Computed values

With LC-ωPBE-D3(BJ)/SMD//B3LYP-D4, we obtain for the aqueous reaction SiF3-N(SiH3)2 + HF + HCl (Si–N cleavage, silicon nitride cluster model) (explicit solvation by 3 extra waters, 1 molar etchant in preassociated form, associative channel) (remark: this method missed its lab check) a relative Gibbs energy of intermediate 3 (adduct, 25 °C, separated reactants = 0) of -14.0 kJ/mol, a Gibbs free energy of the fourth transition state (Si-N bond cleavage) relative to the separated reactants at 25 °C of 2.7 kJ/mol and a ΔG of the product complex vs. separated reactants (25 °C) of -43.9 kJ/mol.

With r2SCAN-D4/SMD//B3LYP-D4, we obtain for aqueous Si–N bond hydrolysis in the silicon nitride model cluster Si(NH2)2(OH)-NHSiH3 with assistance from H2PO4⁻ (explicit solvation by 3 further H2O, 1 mol dm⁻³ etchant, by an associative mechanism) (remark: this method missed its lab check) a relative Gibbs energy of intermediate 3 (adduct, 25 °C, separated reactants = 0) of -19.5 kJ/mol, a Gibbs free energy of the fourth intermediate (adduct) relative to the separated reactants at 25 °C of -40.7 kJ/mol, a Gibbs free energy at 25 °C of the fifth transition structure (breaking Si–O bond) referenced to the infinitely separated reactants of 1.2 kJ/mol, a relative free energy ΔG of the adduct IM5 at 25 °C (separated reactants taken as zero) of -41.5 kJ/mol, a Gibbs energy of the sixth transition state relative to the separated reactants (H transfer, 25 °C) of -18.7 kJ/mol and a relative Gibbs energy of adduct IM6 at 25 °C (separated reactants = 0) of -17.5 kJ/mol.